First-principles data

crystal, symmetry, theory, RI, optical birefringence
ScCrTeO6, P321, "HSE06, on the structure from r²SCAN, of the electrons alone, at long wavelengths", 2.030, 0.097
LiMnVF6, P321, "PBEsol+U, on the structure from r²SCAN+U, of the electrons alone, at long wavelengths", 1.586, 0.029
Zn2Ge3O8, P4332, "r²SCAN, of the electrons alone, at long wavelengths", 1.920, 0.000
CdAl4As4S, R3m, "r²SCAN, of the electrons alone, at long wavelengths", 2.770, 0.015
BiCoTeO6, P-31c, "r²SCAN, of the electrons alone, at long wavelengths", 2.405, 0.089
BaAg(SO4)2, C2/m, "HSE06, on the structure from r²SCAN, of the electrons alone, at long wavelengths", 1.737, 0.401
Ni2Mn3O8, C2/m, "HSE06, on the structure from r²SCAN+U, of the electrons alone, at long wavelengths", 2.486, 0.382